Calculations on LaPt₂B₂C (space group I4/mmm) (r2SCAN structure) with PBEsol + Boltzmann transport with a constant mean free path (remark: the same calculation in r2SCAN missed its lab check) yield a n_H(295 K) from the magnitude of the mean Hall coefficient of 2.38 ×10²² cm⁻³ and a Hall mobility μ_H at 295 K per nanometer of mean free path of 2.07 cm²/(V s).